Computed values

## Ba2PtPd, (100) film, about 11 Å thick (on the ordered crystal's own axes), with Ni for the outermost Pd
r2SCAN results
density of electronic states g(E) within roughly 0.2 eV on either side of the Fermi level: 0.458 states/eV per atom

## orthorhombic RuRh$_{5}$Al$_{6}$(001) slab (space group Immm, orthorhombic), 18.9 Å film
r²SCAN+D3(BJ)-ATM results
density of electronic states g(E) within roughly 0.2 eV on either side of the Fermi level: 0.256 states/eV per atom

## tetragonal ZrTa$_{2}$C$_{3}$(001) slab (space group I4/mmm, tetragonal), 20.3 Å film
LDA results
density of electronic states g(E) within roughly 0.2 eV on either side of the Fermi level: 0.355 states/eV per atom

## tetragonal YCu$_{4}$Zn$_{2}$(100) slab (space group I4/mmm, tetragonal), 15.9 Å film
r²SCAN+SOC results
density of electronic states g(E) within roughly 0.2 eV on either side of the Fermi level: 0.392 states/eV per atom

## Hf$_{3}$MoRu$_{2}$, (110)-oriented slab, about 11 Å thick
r2SCAN results
density of electronic states g(E) within roughly 0.2 eV on either side of the Fermi level: 0.881 states/eV per atom

## monoclinic Pd$_{7}$In$_{3}$(110) slab (space group C2/m, monoclinic), 7.8 Å film
r2SCAN results
density of electronic states g(E) within roughly 0.2 eV on either side of the Fermi level: 0.396 states/eV per atom

## rhombohedral Mg$_{4}$Pt$_{2}$PdAu(10$\bar{1}$0) slab (space group R$\bar{3}$m, rhombohedral), 6.5 Å film
r2SCAN results
density of electronic states g(E) within roughly 0.2 eV on either side of the Fermi level: 0.306 states/eV per atom

## tetragonal TaRuRhGa(100) slab (space group I$\bar{4}$m2, tetragonal), 6.2 Å film
TM results
density of electronic states g(E) within roughly 0.2 eV on either side of the Fermi level: 0.931 states/eV per atom